1. MgLa2HfO6 (space group R-3): vdW-DF-cx hole effective mass (harmonic mean over directions) 1.082 m_0
2. Sc4SeTe2 (space group R-3m), -1% biaxial strain in the (11-20) plane: DFT (PBEsol) density of states N(E) averaged over approximately E_F ± 0.2 eV 1.034 states/eV per atom, energy difference ΔE with respect to the unstrained lattice 2.116 meV per atom, average in-plane normal stress (+ tensile, − compressive) -1.400 GPa
3. Ag3Sn2Sb (space group P4/mmm): hybrid DFT (HSE06) calculated bandgap energy 0.00 eV
4. CsBiSSe (space group R3m): PET-OMat-S (machine-learned potential) enthalpy of formation -0.77 eV per atom
5. Zr6GeSb (space group Pm-3), using the Nb6GeSb cell parameters: optB88-vdW density of states N(E) averaged over approximately E_F ± 0.2 eV 1.105 states/eV per atom
6. Ba2RhAu (space group R3m): TM calculated bandgap energy 0.00 eV
7. Hg3ZnS4 (space group P-43m), P-42m order: PET-OMat-S (machine-learned potential) energy relative to the ordered P-43m structure 0.000 meV per atom
8. MnFe8Pd2Ni (space group Pmm2), ε_[001] = -1.2%, uniaxial: MACE-MPA-0 (machine-learned potential) energy difference ΔE with respect to the unstrained lattice 0.386 meV per atom, uniaxial stress (tension positive) -0.815 GPa
9. GeSeTe (space group P3m1): r2SCAN+rVV10 average volume per atom 24.1 Å3/atom
10. Zn4Hg3Se3Te4 (space group R3m), +1% biaxial strain in the (0001) plane: DFT (PBEsol) average volume per atom 28.6 Å3/atom
11. Ru3Ir (space group Pmm2): DFT (PBEsol) enthalpy of formation -0.05 eV per atom
12. ordered Hf2Te0.5S0.5 (space group Amm2): hybrid DFT (HSE06) calculated bandgap energy 0.00 eV
13. Sc2Se3 (space group Fddd): DFT (r2SCAN) (remark: doubtful) conduction-band effective mass 0.44 m_0
14. PtNi3Ge4 (space group Pm), ε_[010] = +4.5%, uniaxial: DFT (r2SCAN) lattice parameter along the a axis 5.310 angstrom, b-axis length 3.675 angstrom, c-axis length 5.857 angstrom, ρ_calc 9.613 g/cc, mean nearest-neighbour distance 2.371 angstrom, smallest first-neighbour distance of platinum 2.436 angstrom
15. CdI3 (space group C2): DFT (PBEsol) calculated bandgap energy 1.84 eV
16. NiCo6Ge (space group P-6m2), +1.5% biaxial strain in the (0001) plane, other dimensions held: DFT (LDA) density of states N(E) averaged over approximately E_F ± 0.2 eV 1.288 states/eV per atom, spin polarisation near the Fermi level -66.40 %, highest spin magnetic moment among all atomic sites 1.372 μB